We ran r2SCAN molecular dynamics on one impact of a neutral 25 eV Xe atom on initially clean buckled-dimer Si(100)-p(2×2) with 13.5 F atoms added per nm² (normal-incidence trajectory, lateral offset 0.72 Å from F (1.0 Å above top) and 1.81 Å from Si (0.2 Å below top), T = 0 K) (remark: not checked against measurements; one trajectory, not a mean) and found that its outgoing angle of the reflected xenon atom with respect to the surface normal is 13 ° and its change in flight direction of the Xe projectile on reflection is 167 °.
When a Ga atom (bonded to 4 O; 3.05 Å from the defect) at an O vacancy (charge +2; the missing O was bonded to 2 Ga and 1 Zn; nearest metals Ga at 3.0 Å, Zn at 3.0 Å, Ga at 3.0 Å, Ga at 3.0 Å and Ga at 3.7 Å) in a-Ga-Zn-O (cation ratio Ga:Zn = 1:1) is calculated with r²SCAN (remark: such values missed their lab check; a learned potential made the glass; includes a lasting rearrangement of the glass; the sign means little, as η is near 1), the ⁷¹Ga NMR quadrupolar coupling parameter C_Q is 24.6 MHz and the quadrupolar asymmetry parameter η_Q is 0.90.
When perovskite SrZrO3 with 2 substitutional La_Sr and 1 V_Sr in 8 formula units (unstressed, most stable arrangement identified, Pm space group, pseudo-cubic notation with a ≤ b ≤ c) is calculated with r2SCAN+rVV10 (remark: this method missed its lab check; the cell is polar, so this may be a frozen ferroelectric's response), the soft-mode frequency (E ∥ a) is 229 cm-1, the polar soft-mode frequency ω_SM along b is 225 cm-1, the soft-mode wavenumber along c is 230 cm-1, the fractional soft-mode contribution to ε_ion along a is 0.15, the ratio of the soft-mode dielectric strength to the ionic permittivity along b is 0.18 and the fractional soft-mode contribution to ε_ion along c is 0.10.
We ran PBEsol on O diffusion along the Σ17 (410)[001] symmetric tilt grain boundary in fcc Cu (remark: the same calculation in r2SCAN missed its lab check) and found that its energy difference between substitutional O and the most stable state of O there is 0.35 eV and its energy of the O interstitial relative to the lowest-energy O configuration there is 0.00 eV.
When the gas-phase dissociative ionization e⁻ + W(O)Et4 → W(O)Et3⁺ + C2H5 + 2 e⁻ is calculated with PBE0-D3(BJ)//ωB97X-D3(BJ) (remark: not checked against measurements), the thermochemical reaction threshold ΔE(0 K) is 7.85 eV.
We ran HSE06 ΔSCF on r2SCAN geometries on an In atom (with a share of the trapped electrons; neighbours O at 2.10, 2.12 and 2.21 Å; nearest metal In at 2.85 Å; 2.49 Å from the defect) at interstitial H (charge -1; as a hydroxyl; nearest metals Zn at 2.4 Å, In at 2.5 Å, Zn at 2.6 Å, In at 2.8 Å and In at 3.1 Å) in a-In-Zn-O (cation ratio In:Zn = 2:1) (remark: not checked against measurements; a learned potential made the glass; metals trap two of the electrons, and in HSE06 such forms are almost never as stable as charge +1; includes a lasting rearrangement of the glass; without the cell's charged background, about 0.2 eV higher per unit of positive charge) and found that its In 3d chemical shift in binding energy, referenced to the average of all In sites in the defect-free film is 0.01 eV.
When the reaction Cu(P(CH3)3)(acac)* → Cu(CH3C(O)CHC(CH2)O)(P(CH3)3)* + H* on Al/Cu-terminated η2-CuAl(001) (axes b < c < a) (acac: acetylacetonate) is calculated with harmonic transition-state theory on r2SCAN+rVV10//rev-vdW-DF2 (remark: the same calculation in rev-vdW-DF2 missed its lab check on barriers), the log10 of the forward rate constant in s⁻¹ at 200 °C is 5.3, the log10 of the forward rate constant in s⁻¹ at 300 °C is 6.4, the log10 of the forward rate constant in s⁻¹ at 400 °C is 7.2 and the reactive sticking coefficient at 300 °C (log10) is 0.0.
When the band of the Ti-Cl stretch of Cl bonded to Ti (mixed with the Ti-Cl stretch of Cl bonded to Ga and Ti; Zn-O stretch of OH bonded to two Zn; the lower in wavenumber of 2 such; one mode per cell) at the reacting site after the step O-H* + TiCl4 → O-TiCl3* + HCl on amorphous InGaZnO4 with 6.9 OH/nm² (cell area 1.2 nm²) is calculated with r2SCAN+rVV10 (remark: one small patch, and a learned potential made the glass; the product may have lower forms; less sure, as it couples to atoms that were held), the contribution of the assigned motion to the band is 42 %.
We ran HSE06 on an added Si atom (bonded to 3 C at 1.88 to 1.95 Å and 1 Si at 2.58 Å; 2.6 Å into the 4H-SiC from the interface) at Si on C's site (charge +2; 2.6 Å into the 4H-SiC from the interface) in a stack of SiO2 layer on the 4H-SiC(11-20) surface (remark: one small model of the interface; includes a wider rearrangement of the stack; atoms move off their sites) and found that its ground-state IAO charge of Si is 0.72 e.
When Au replacing Pb in clausthalite (lead selenide) is calculated with HSE06, the shortest Au–Se separation, defect charge -1 is 2.45 Å and the distance of the Au atom from the lattice site, charge -1 is 1.44 Å.
We ran a mean-field microkinetic model on r2SCAN+rVV10//rev-vdW-DF2 (worse than guessing on published processes) on the RuH2(PF3)4/CH3CH2OH thermal ALD process for Ru on Ru(0001) (doses: 10 Pa for 2 s then 100 Pa for 10 s, with 5 s purges) (remark: this model missed its lab check; no growth of Ru, with solid Ru2P favoured; that may be false, as this functional puts deposition too far uphill; the precursor alone deposits more if its residues can form a compound) and found that its net Ru growth per cycle at 400 °C is 0.00 atoms/nm².
We ran HSE06 ΔSCF on HSE06+D3(BJ) geometries on a Hf atom (bonded to 5 O at 2.00 to 2.08 Å and 1 H at 2.20 Å; bonded to the added H; 3.4 Å into the amorphous HfO2 from the interface) at an O vacancy with added H (charge +1; 1.9 Å into the amorphous HfO2 from the interface) in a stack of amorphous HfO2 on monolayer WSe2 (remark: atoms' shifts narrowly missed their lab check; one small model of the interface; the frozen core made Hf's shifts 21% too large in test molecules) and found that its Hf 4f core-level shift relative to the same atom in the defect-free structure is 0.40 eV.
When La/P-codoped Hf0.5Zr0.5O2 in the antipolar Pbca phase, 9.38 cation% La and 9.38 cation% P (zero external stress, random alloy modelled by one Hf13Zr13La3P3O64 SQS) is calculated with r2SCAN+rVV10 (remark: not checked against measurements), the energy above the monoclinic phase is 20.5 meV per formula unit.
We ran r2SCAN with semicore states on an O atom (bonded to 2 Ga and 1 Zn at 1.82 to 2.05 Å) in a-Ga-Zn-O (cation ratio Ga:Zn = 2:1) (no defects, quench #8) (remark: such values missed their lab check; a learned potential made the glass; the sign means little, as η is near 1) and found that its ¹⁷O C_Q is 4.88 MHz.
When the band of the antisymmetric Mo-O stretch of O bonded to Hf and Mo (one mode per cell) at the reacting site after the step O-H* + MoO2Cl2 → O-MoO2Cl* + HCl on amorphous HfO2 with 6.7 OH/nm² (cell area 1.2 nm²) is calculated with r2SCAN+rVV10 (remark: not checked against measurements; one small patch, and a learned potential made the glass; the product may have lower forms), the IR intensity per cell with the field normal to the surface is 9.4 km/mol.
We ran optB86b-vdW on r2SCAN geometries on Hf diffusion by exchange with a vacancy in tungsten disilicide in I4/mmm, #139 (replacing tungsten, with a tungsten-site vacancy as its partner) (remark: the same calculation in r2SCAN missed its lab check; may not be converged with the cell's size; an upper bound) and found that its diffusion activation energy at constant vacancy concentration is 6.41 eV.
When an In atom (with a share of the trapped electrons; neighbours O at 2.14, 2.19, 2.25 and 2.58 Å; H at 2.10 Å; nearest metal Ga at 2.63 Å; 1.72 Å from the defect) at an O vacancy holding one H (charge -1; as H on metal; the missing O was bonded to 1 In and 2 Ga; nearest metals In at 1.7 Å, Ga at 1.9 Å, Ga at 1.9 Å, Ga at 3.2 Å and Ga at 3.6 Å) in amorphous In-Ga-Zn oxide (In:Ga:Zn = 1:4:1) is calculated with HSE06 on r2SCAN geometries (remark: such values missed their lab check, which had only other elements; a learned potential made the glass; metals trap two of the electrons, and in HSE06 such forms are almost never as stable as charge +1), the ¹¹⁵In quadrupolar coupling constant C_Q is 232 MHz and the quadrupolar asymmetry parameter η_Q is 0.68.
We ran transition-state theory on r2SCAN+rVV10 on the reaction Ge-Se + H2O → Ge-OH + H-Se of one molecule with one Ge-Se bond in amorphous GeSe (at one 2.4 Å bond picked for a low product, with the attacked Ge bonded to 4 Se, and the leaving Se to 2 Ge at an angle of 94° to the bond) (remark: not checked against measurements; a learned potential made the glass; a higher saddle may lie on the way; no tunnelling or back reaction) and found that its pre-exponential factor including the ZPE term at 25 °C (log10 of the value in s⁻¹) is 12.8, its log₁₀ of the elementary-step rate constant in s⁻¹ once the molecule has reached the bond, at 400 °C is 5.5, its log10 of the reaction rate per bond in s⁻¹ at 400 °C, in equilibrium with the gas at 1 bar is -1.5, its pre-exponential factor including the ZPE term at 400 °C (log10 of the value in s⁻¹) is 12.5, its log₁₀ of the elementary-step rate constant in s⁻¹ once the molecule has reached the bond, at 900 °C is 8.3 and its log10 of the reaction rate per bond in s⁻¹ at 900 °C, in equilibrium with the gas at 1 bar is 1.2.
When the band of the Si-O stretch of OH bonded to Ru and Si (mixed with the bend of CH bonded to two C and Ru; one mode per cell) at the reacting site before the step O-Ru(C5H5)* + H2O + H2O → O-Ru(OH)* + CpH + H2O (earlier: RuCp2 binds at O-H and loses Cp as CpH) on (101) surface of α-cristobalite SiO2 with 4.9 Q³ silanols/nm² (cell area 1.6 nm²) is calculated with r2SCAN+rVV10, the bond length averaged over the stretching bonds is 1.660 Å, the bond-parallel Cartesian force constant k_∥ between the two bonded atoms is 21.0 eV/Å² and the contribution of the assigned motion to the band is 45 %.
We ran r²SCAN on a Ga atom (bonded to 4 O; 2.66 Å from the defect) at interstitial H (charge -1; as a hydroxyl; nearest metals Zn at 2.2 Å, Zn at 2.4 Å, Zn at 2.4 Å, Zn at 2.5 Å and Zn at 2.6 Å) in a-Ga-Zn-O (cation ratio Ga:Zn = 1:2) (remark: such values missed their lab check; a learned potential made the glass; metals trap two of the electrons, and in HSE06 such forms are almost never as stable as charge +1; includes a lasting rearrangement of the glass) and found that its ⁷¹Ga NMR quadrupolar coupling parameter C_Q is 15.4 MHz and its quadrupolar asymmetry parameter η_Q is 0.44.
We ran HSE06 ΔSCF on an N atom (bonded to 2 Al at 1.92 to 1.99 Å and 2 Ga at 1.94 to 1.96 Å; 3.2 Å from the defect's centre; 0.8 Å into the Al0.25Ga0.75N from the interface at the N face (000-1) of Al0.25Ga0.75N) at an N dangling bond (backed by three Ga) with O in place of the N (charge 0; 1.2 Å into the Al0.25Ga0.75N from the interface at the N face (000-1) of Al0.25Ga0.75N) in a stack of Al0.25Ga0.75N(0001)–Al2O3 interface structure (remark: atoms' shifts narrowly missed their lab check; one small model of the interface; the glass has partly ordered) and found that its N 1s core-level shift relative to the same atom in the defect-free structure is 0.09 eV.
We ran RPBE on r2SCAN+rVV10 geometries on (0001)-oriented wurtzite AlN between shorted (111)-oriented platinum electrodes (8 cation planes thick, fcc Pt strained to fit the film, abrupt single-domain model, with 1/3 N added for each outermost cation at its top interface, polarized toward the top interface) (remark: not checked against measurements; an electrode reconstructed; an electrode reconstructed in the reference capacitor; includes any change in the interface's reconstruction) and found that its energy change on adding nitrogen to the stoichiometric interface from N2 at 0 K, no correction applied is 1.56 eV per N added.
When a Be–Be defect pair (Be_{B}–Be_{B}) in cubic boron nitride (charge 0, atom: N with 3 B at 1.52 to 1.54 Å and 1 Be at 1.62 Å, 1.6 Å from the defect) is calculated with r²SCAN (remark: the ground state's spin is unsure), the ground-state q_Bader(N) is -2.23 e and the Δq_Bader(N) relative to the pristine bulk is -0.04 e.
We ran rev-vdW-DF2 with HSE06 band edges on Cu replacing Ga in ordered Ga0.875Al0.125As in F-43m, #216 (ordered-alloy cell, site 4a, As coordination number 4, mean distance to these As atoms 2.46 Å, with elemental reference states as the atomic chemical potentials) (remark: not checked against measurements) and found that its formation energy (E_F = E_g/2) is 1.39 eV and its favored charge state for the Fermi level at the gap center is -2 e.
When the F-F pair (F off-centre on a vacant Mo site) in Mo in Im-3m (108-site supercell, 2.20 Å apart, on lattice sites 2.73 Å apart, sharing no host neighbours, each F beside 3 Mo) is calculated with PBEsol on rescaled r2SCAN geometries (remark: the same calculation in r2SCAN missed its lab check on indium's pairs in Cu and Ag; may include binding to the vacancy beside F; the interaction reaches far, so further shells and periodic images may matter), the binding energy (positive for attraction) is 1.456 eV.
When the etch step *NH2 + *NH → *N + NH3(g) (NH3 forming from NH2 and a neighbouring NH; once the site has reacted with 3 HBr) on clean (10-10) facet of GaN (0.99 nm² surface cell) is calculated with HSE06-D3(BJ)//r2SCAN+rVV10 (remark: not checked against measurements; a better way to the gas may need less; includes a rearrangement after desorption), the desorption energy of the gas-phase product is 1.35 eV.
We ran r²SCAN on an Al-site vacancy in rhombohedral perovskite LAO (spin magnetic moments of 1 and 0 μB in charge states -2 and -3, respectively) (remark: one charge is never the lowest (negative U); this method missed its lab check) and found that its (2-/3-) triple acceptor level above the valence band is 0.34 eV and its (2-/3-) triple acceptor level below the conduction band is 4.05 eV.
We ran r²SCAN on mode I cleavage on (111) in gallium phosphide in F-43m, #216 (remark: this method missed its lab check; may depend on the slab's thickness; leaves out plastic flow and lattice trapping) and found that its mode I Griffith fracture toughness is 0.60 MPa m^0.5.
When Hf at the coincidence interface of Mo(110) with Ti-terminated TiN(111) (substituting on the most compressed Mo site, one solute atom per 0.98 nm², matched at 14:13 surface cells, rotated by 0.8°, TiN strained by 0.2% and -2.7%) is calculated with r²SCAN (remark: not checked against measurements; an idealized interface, with no sites tried inside the TiN), the ΔE_seg (bulk Mo substitutional reference, negative = exothermic segregation) is 0.16 eV.
When the reaction TiCpCl3* → TiCpCl2* + Cl* on Al-terminated γ-TiAl(110) precovered with 17.5 Al per nm² (surface cell area 1.37 nm²) is calculated with harmonic transition-state theory on RPBE//rev-vdW-DF2 (remark: may be too fast, as any rise to the separated fragments isn't counted), the reactive sticking coefficient at 300 °C (log10) is -7.2.
When a H–Y defect pair (H_{i}–Y_{Al}) in wurtzite aluminum nitride (charge -1, atom: N with 3 Al at 1.82 to 1.88 Å and 1 Y at 2.18 Å, 2.2 Å from the defect) is calculated with r²SCAN, the ground-state q_Bader(N) is -2.26 e and the Δq_Bader(N) relative to the pristine bulk is 0.14 e.
When a C atom (in a molecule with no bond to the surface; bonded to 2 H, C and Ga; one of 3 alike) of intact adsorbed GaEt3 on bare Rh(111) (coverage 1.01 per nm²) is calculated with RPBE ΔSCF on r2SCAN+rVV10 geometries (remark: not checked against measurements; at best metastable, as a reacted form is lower; a charge-transfer final state, so the main line may lie higher), the core-level C 1s binding-energy shift (relative to C bonded to 2 H, C and Ga in gaseous GaEt3, after adding the adsorbate-free surface's work function) is -0.89 eV.